{"formula": "SrLa2Ag2Al7", "sg": "C2/m", "case": "neutral Ag vacancy, 36-atom cell, from the pure elements", "xc": "hybrid DFT (HSE06)", "remark": "doubtful: it includes the strain energy of another functional's geometry", "ΔEf [eV]": 1.09}
{"formula": "BaPdAg2Ga4", "sg": "R-3m", "xc": "DFT-PBEsol", "enthalpy of formation [eV atom⁻¹]": -0.33}
{"formula": "tetragonal LaPd6Bi", "sg": "P4/mmm", "case": "Li(Pd) center (next to 4 La and 8 Pd), 1 in 24", "xc": "MACE-MPA-0 (machine-learned potential)", "substitution energy [eV]": 0.69}
{"formula": "SrTiF6", "case": "(110) film, about 9 Å thick (on the ordered crystal's own axes), with Cl for the outermost F", "xc": "HISS", "ionisation energy [eV]": 6.98}
{"formula": "rhombohedral LuCuO2(11-20) surface", "sg": "R-3m", "case": "3.4 Å film", "xc": "DFT (r2SCAN)", "ionisation energy [eV]": 4.98}
{"formula": "rhombohedral RbBrCl2", "sg": "R-3m", "case": "V(Cl)⁰ center, 48-atom cell, from the pure elements", "xc": "WC", "ΔEf [eV]": 1.43}
{"formula": "tetragonal SnSi5C6", "sg": "P-4m2", "xc": "DFT (r2SCAN)", "a-axis lattice constant [angstrom]": 3.154, "c-axis length [angstrom]": 13.47}
{"formula": "monoclinic UB2O6", "sg": "C2/c", "case": "atomically thin sheet, 1 layer", "xc": "HSE06+D3(BJ)", "ionisation energy [eV]": 9.27}
{"formula": "monoclinic Cd2Hg2ZnSe3S2", "sg": "Cm", "xc": "hybrid DFT (HSE06)", "average distance between S and its 4 nearest neighbours [angstrom]": 2.526, "average distance between Se and its 4 nearest neighbours [angstrom]": 2.626}
{"formula": "SrPt2In2", "sg": "C2/m", "xc": "r2SCAN+SOC", "enthalpy of formation [eV atom⁻¹]": -0.75}
{"formula": "monoclinic Ga2B3N5", "sg": "Cm", "case": "V(Ga)⁰ center (site 2 of 2), 30-atom cell", "xc": "hybrid DFT (HSE06)", "computed max. energy gap near EF [eV]": 2.117, "computed ε(lowest unoccupied) − ε(highest occupied) [eV]": 1.151, "net μ_spin per cell [Bohr magnetons]": 3, "highest spin moment of any atom [Bohr magnetons]": 0.546}
{"formula": "Ti4VN4", "sg": "I4/m", "case": "(001) surface, 4.2 Å film", "xc": "vdW-DF-C09", "density of states within about 0.2 eV of the Fermi energy [states/eV per atom]": 0.665}
{"formula": "monoclinic MgInAlO4", "sg": "Cm", "case": "Si(Al) center (4-fold site), 1 in 4", "xc": "DFT (r2SCAN)", "substitution energy [eV]": 2.58}
{"formula": "B20 MnSi(001) surface", "case": "4.5 Å film", "xc": "DFT-PBEsol", "nearest-neighbor distance averaged over all atoms [angstrom]": 2.336, "extent of the slab's atomic coordinates along the surface normal [angstrom]": 2.991, "min. internuclear distance [angstrom]": 2.305}
{"formula": "TiSn3S2Se6", "case": "Te(S) center (next to 2 Sn and 1 Ti) in a sheet, 12.5% Te", "xc": "hybrid DFT (HSE06)", "computed max. energy gap near EF [eV]": 0.746, "computed ε(lowest unoccupied) − ε(highest occupied) [eV]": 0.746}
{"formula": "cubic CaCu4In", "sg": "F-43m", "case": "Ca(In)⁰ center, 24-atom cell, from the pure elements", "xc": "DFT (LDA)", "remark": "doubtful: it includes the strain energy of another functional's geometry", "ΔEf [eV]": 0.49}
{"formula": "Ag5In", "sg": "R3m", "case": "Zn substituting for In, 1 in 4", "xc": "DFT (r2SCAN)", "a-axis lattice constant [angstrom]": 2.968, "c-axis length [angstrom]": 42.25, "average nearest-neighbor distance at the 12-coordinate dopant site [angstrom]": 2.942, "lattice volume change on a per-atom basis [%]": -2.292}
{"formula": "tetragonal Rh4Ni", "sg": "I4/mmm", "xc": "hybrid DFT (HSE06)", "computed bandgap energy [eV]": 0.00}
{"formula": "tetragonal Fe2Pd12ZnHg", "sg": "I4/mmm", "xc": "r2SCAN-L", "density of states within about 0.4 eV of the Fermi energy [states/eV per atom]": 0.834, "electron spin polarization in an energy window around EF [%]": -20.30, "highest spin moment of any atom [Bohr magnetons]": 3.303}
{"formula": "monoclinic Y3Ag2Si4", "sg": "C2/m", "case": "Sb(Si) center (next to 2 Ag and 1 Si), 1 in 12", "xc": "DFT (r2SCAN)", "density of states within about 0.4 eV of the Fermi energy [states/eV per atom]": 0.346}
{"formula": "monoclinic InClBr2", "sg": "C2", "case": "Cl(Br)⁰ center (site 1 of 2), 32-atom cell, from the pure elements", "xc": "HSE06+D3(BJ)", "remark": "doubtful: it includes the strain energy of another functional's geometry", "ΔEf [eV]": -0.18}
{"formula": "trigonal Ni9Ag2AuC3", "sg": "P-3m1", "xc": "DFT (r2SCAN)", "remark": "doubtful", "ΔH_mix relative to Ni3AuC (Pm-3m) and Ni3AgC (Pm-3m) [meV atom⁻¹]": -0.765}
{"formula": "tetragonal RuGeSi(100) surface", "sg": "P4/nmm", "case": "10.2 Å film", "xc": "hybrid DFT (HSE06)", "computed bandgap energy [eV]": 0.00}
{"formula": "orthorhombic Mg2Pt5Sb", "sg": "Pbam", "case": "V(Sb)⁰ center, 32-atom cell", "xc": "AM05", "density of states within about 0.4 eV of the Fermi energy [states/eV per atom]": 0.332}